Computed values

According to r²SCAN, CuH3NBr (P21) (remark: doubtful) has a hole mass (harmonic mean over directions) of 2.193 m_e. According to MVS, BiN9 (R-3) (remark: doubtful) has a hole mass (harmonic mean over directions) of 1.885 m_e. At the GGA-PBEsol level, PbZn5Se6 (P3m1) shows a hole mass (harmonic mean over directions) of 0.408 m_e. At the TASK level, PbCd2SSe2 (Cm) (remark: doubtful) shows a hole mass (harmonic mean over directions) of 1.101 m_e.